DFT results

At the PBE0-D3(BJ)//ωB97X-D3(BJ) level, gaseous Mn(OH)(acac)⁻ (quintet, anion of: (acetylacetonato)(hydroxo)manganese) shows an electronic energy of the septet relative to the quintet of 0.22 eV.